Calculated properties

methylated amorphous SiO2 (a model of SiOCH), with 2.8 Si-CH3 and 1.4 OH per nm², carrying the product of O-H* + Mo(cht)(CO)3 → O-Mo(CO)3(cht·H)*, reaction Mo(CO)3(cht·H)* + H2 → MoH(CO)3* + cht·H2, A = 1.45 nm², P = 10 Pa by transition-state theory on rev-vdW-DF2//r2SCAN+rVV10 (remark: not checked against measurements; one patch of a glass that a learned potential made; the precursor's own reaction is doubtful; the slab may have a lower form; with estimated vibrations) -> Arrhenius activation energy of desorption of the gaseous product (250 °C) 0.84 eV, log10 of the rate constant of desorption of the gaseous product in s⁻¹ (250 °C) 11.5